HSE06 hybrid DFT predicts that the P_Si–C_Si complex in 4H-SiC (lowest formation energy configuration for each q) (remark: not checked against measurements) has a change in formation energy at a hydrostatic volume change of -1.5% (charge +1, Fermi level at the valence band top) of -279 meV, a change in formation energy at a hydrostatic volume change of +1.5% (charge +1, Fermi level at the valence band top) of 270 meV, a change in formation energy at -2% biaxial strain in the (001) plane (charge +1, Fermi level at the valence band top) of -623 meV, a change in formation energy at +2% biaxial strain in the (001) plane (charge +1, Fermi level at the valence band top) of 721 meV, a change in formation energy at -1% strain under uniaxial stress along [100] in the most favourable orientation (charge +1, Fermi level at the valence band top) of -77 meV and a change in formation energy at +1% strain under uniaxial stress along [100] in the most favourable orientation (charge +1, Fermi level at the valence band top) of 159 meV.